* Pd atom migration along the coincidence-matched Ir(111)/TiN(111) heterointerface with Ti-terminated TiN, coincidence-site match of 16:13 surface cells, θ = 13.9°, TiN strain 0.8%, 0.8%: RPBE (remark: the same calculation in r2SCAN missed its lab check; an idealized interface; metastable, as the host can rebuild around the defect) activation energy for migration of the Pd–vacancy pair on Ir sites along [-101] 2.29 eV, activation energy for migration of the Pd–vacancy pair on Ir sites along [1-21] 2.29 eV